First-principles data

Within r2SCAN+rVV10, polar orthorhombic (Pca21) HfO2 with Sc on 12.5% of the cation sites and F on 6.25% of the anion sites (stress-free, one quasi-random Hf28Sc4O60F4 cell, uniform polarization reversal with the polar and spacer layers swapping roles) (remark: another path to the same state is lower) is found to have a saddle-point volume per cation site of 35.12 Å^3 and a calculated band gap (at the transition state) of 5.44 eV.